Calculated properties

Ca2PdAlO6 in P21/c was studied in r2SCAN, where its L* value equals 58, its colour parameter a* equals -1, its CIELAB b* (+ yellow, − blue) equals -9 and its chroma C* equals 9. Au4AlSn in C2/m was studied in r2SCAN, where its L* value equals 87, its colour parameter a* equals 0.00, its CIELAB b* (+ yellow, − blue) equals 2 and its chroma C* equals 2. Within r2SCAN, Ca2Rh3P2 in C2/m is found to have a L* value of 73, a colour parameter a* of 1, a CIELAB b* (+ yellow, − blue) of 2 and a chroma C* of 3. Within r2SCAN, Th3Pd4 in R-3 is found to have a L* value of 76, a colour parameter a* of 1, a CIELAB b* (+ yellow, − blue) of 6 and a chroma C* of 6. BaAg2SbAs in P4/nmm was studied in r²SCAN+rVV10, where its L* value equals 62, its colour parameter a* equals -2, its CIELAB b* (+ yellow, − blue) equals -10 and its chroma C* equals 10. Sc5Ru4In in P4/mmm was studied in r2SCAN, where its L* value equals 74, its colour parameter a* equals -4, its CIELAB b* (+ yellow, − blue) equals 5 and its chroma C* equals 6. BaMg2RuGa in P4/mmm was studied in r2SCAN, where its L* value equals 65, its colour parameter a* equals -4, its CIELAB b* (+ yellow, − blue) equals -3 and its chroma C* equals 5. LaNiGe in I41md was studied in r2SCAN, where its L* value equals 75, its colour parameter a* equals 3, its CIELAB b* (+ yellow, − blue) equals 9 and its chroma C* equals 10. Y6Ru5Cu in Cmmm was studied in r2SCAN, where its L* value equals 74, its colour parameter a* equals 2, its CIELAB b* (+ yellow, − blue) equals 8 and its chroma C* equals 8. La2Ru2Ge2C in C2/m was studied in r2SCAN, where its L* value equals 73, its colour parameter a* equals -1, its CIELAB b* (+ yellow, − blue) equals 3 and its chroma C* equals 3. Ti3Ir2Ga3 in P-62m was studied in r2SCAN, where its L* value equals 80, its colour parameter a* equals 4, its CIELAB b* (+ yellow, − blue) equals 5 and its chroma C* equals 6. Within r2SCAN, Y2ScZrN4 in P2/m is found to have a L* value of 38, a colour parameter a* of -9, a CIELAB b* (+ yellow, − blue) of -26 and a chroma C* of 27. La3Pt2Sn4 in C2/m was studied in r2SCAN, where its L* value equals 75, its colour parameter a* equals 0.00, its CIELAB b* (+ yellow, − blue) equals 3 and its chroma C* equals 3. AcOsSi2 in P21/m was studied in r2SCAN, where its L* value equals 72, its colour parameter a* equals 1, its CIELAB b* (+ yellow, − blue) equals 1 and its chroma C* equals 1. Within r2SCAN, Mg6Sb2N in Fm-3m is found to have a L* value of 73, a colour parameter a* of 8, a CIELAB b* (+ yellow, − blue) of -4 and a chroma C* of 9. Within r2SCAN, Nb2Ni3Rh3 in Pmmm is found to have a L* value of 84, a colour parameter a* of 1, a CIELAB b* (+ yellow, − blue) of 0.00 and a chroma C* of 1.